rock-salt ZrC by DFT-r2SCAN → density of states within about 0.4 eV of the Fermi energy 0.124 states/eV per atom
TaAl$_{2}$ [I4/mmm] by DFT-PBEsol → cell volume per atom 16.4 Å^3/atom